a-SiO2 (4.1 OH/nm²), band of the C-C stretch of CH bonded to two C and Hf (the lower in wavenumber of 2 such; one mode per cell) at the reacting site before the step O-H* + O-Hf(C5H5)(NMe2)2* → (O)2Hf(C5H5)(NMe2)* + HNMe2 (earlier: HfCp(NMe2)3 binds at O-H and loses NMe2 as HNMe2), 1.5 nm² per periodic cell by DFT-PBEsol (remark: one small patch, and a learned potential made the glass) => mean length of the bonds involved in the stretch 1.419 Å